Simulation summary

Within GGA-PBEsol, the (010) surface of Ni2GaBi [Pmc21] (18.0 Å film) is found to have a density of states within about 0.2 eV of the Fermi level of 0.426 states/eV per atom.
cubic Hf₄CN₃ [Pm3̄m] was studied in MS2 (remark: doubtful), where its energy of mixing from HfC and HfN in the Fm-3m structure equals -45.33 meV/atom.
Within r2SCAN+D3(BJ), a sheet of CrSiTe3 [R-3] (2 layers) is found to have a mean distance to the nearest neighbour of 2.520 Å, a height between the outermost atoms of 10.44 Å and a mean spacing of the layers of 6.971 Å.
Within r2SCAN+D3(BJ)-ATM, a neutral Mo vacancy (next to 4 S and 2 Se) in Mo2S3Se [Pm] (36-atom cell, from the pure elements) is found to have a formation energy of 6.99 eV.
the (010) orthorhombic NbW surface [Cmmm] (thickness t = 4.5 Å) was studied in WC, where its work function equals 4.64 eV.
Within GGA-PBEsol, the (001) scheelite-type HfGeO₄ surface (thickness t = 7.8 Å) is found to have a mean distance to the nearest neighbour of 1.832 Å, a distance between the film's outermost nuclei of 6.997 Å and a shortest distance between two atoms of 1.781 Å.
A neutral H interstitial in K2WCl6 [Fm-3m] (36-atom cell) was studied in GGA-PBEsol, where its largest shift of a host atom equals 0.010 Å.
The (100) surface of Mg2SnSiN4 [I-4] (11.8 Å film) was studied in GGA-PBEsol, where its electron affinity equals 5.09 eV.
The (0001) surface of CrSi2 [P6422] (12.6 Å film) was studied in r²SCAN (remark: doubtful), where its mean distance to the nearest neighbour equals 2.403 Å, its distance between the film's outermost nuclei equals 10.61 Å and its shortest distance between two atoms equals 2.333 Å.
Within rev-vdW-DF2, the (001) scheelite LaNbO₄ surface (thickness t = 8.8 Å) is found to have an ionization energy of 7.08 eV.
The neutral O vacancy in orthorhombic Nb₂OC [Imm2] (36 atoms per supercell) was studied in r²SCAN, where its calculated gap between filled and empty levels equals 0.000 eV.
The neutral In vacancy (site 2 of 3) in rhombohedral In₃GaP₄ [R3m] (32-atom simulation cell, with respect to the elemental phases) was studied in PET-OMat-S (machine-learned potential), where its formation energy equals 3.93 eV.
Within GGA-PBE, the (112̄0) hexagonal MnCo surface [P6̄m2] (thickness t = 7.3 Å) (remark: doubtful) is found to have a density of states within about 0.2 eV of the Fermi level of 1.986 states/eV per atom.
Within SCAN, neutral Si on the Co site (6-fold site) in cubic Zr₄Co₇Si₆ [Im3̄m] (34-atom simulation cell, with respect to the elemental phases) (remark: doubtful: it includes the strain energy of another functional's geometry) is found to have a formation energy of 3.02 eV.
the (0001) hexagonal Ti₃Ag surface [P6₃/mmc] (thickness t = 9.6 Å) was studied in GGA-PBEsol, where its density of states within about 0.2 eV of the Fermi level equals 1.669 states/eV per atom.
The neutral As vacancy in hexagonal CsSr₂AsCl₂ [P6̄m2] (24-atom simulation cell, with respect to the elemental phases) was studied in PW91 (remark: doubtful: it includes the strain energy of another functional's geometry), where its formation energy equals 3.34 eV.
the (110) CsCl-type TaW surface (thickness t = 6.9 Å) was studied in GGA-PBE, where its work function equals 4.76 eV.
Within r2SCAN+rVV10, a two-dimensional crystal of CdI2-type VTe₂ (4 monolayers) is found to have a net magnetic moment of 0.44 μB/atom.
rhombohedral MgAu₂TiGe₂ [R3m] was studied in GGA-PBEsol, where its shear modulus (Hill average) equals 37.36 GPa, its Young's modulus (Hill average) equals 100.5 GPa, its elastic constant C11 equals 169.1 GPa, its elastic constant C12 equals 86.91 GPa and its elastic constant C13 equals 70.30 GPa.
Within revPBE, trigonal TiGeSi₂C₂Sn₂ [P3m1] is found to have a density of states within about 0.4 eV of the Fermi level of 0.391 states/eV per atom, a spin polarisation near the Fermi level of 37.36 % and a largest spin moment on one atom of 2.102 μB.
Within GGA-PBEsol, the neutral N vacancy (site 3 of 3) in trigonal Ti₂TaN₃ [P3̄m1] (48 atoms per supercell) is found to have a mean outward shift of the defect site's first shell of neighbours of 0.001 Å and a largest shift of a host atom of 0.067 Å.
Within GGA-PBE, the (001) orthorhombic HfPtSi surface [Pnma] (thickness t = 7.6 Å) is found to have a work function of 4.07 eV.
Within PBE+D3(BJ), a sheet of InGaSe2 [R3m] (4 layers) is found to have a mean distance to the nearest neighbour of 2.572 Å, a height between the outermost atoms of 29.50 Å and a mean spacing of the layers of 8.128 Å.
Within GGA-PBEsol, a two-dimensional crystal of tetragonal CuSnO₂ [P4mm] (2 monolayers) (remark: doubtful) is found to have a density of states within about 0.2 eV of the Fermi level of 0.369 states/eV per atom.